DFT results

Calculations on ZrVAl2 (P4/mmm, #123) with DFT-PBEsol yield a D(E) averaged from about 0.2 eV below to about 0.2 eV above E_F of 0.706 states/eV per atom, a G_Hill of 63.16 GPa, a polycrystalline Young's modulus (Hill) of 162.6 GPa, a C11 of 220.1 GPa, a C12 of 58.64 GPa and a C13 of 107.4 GPa.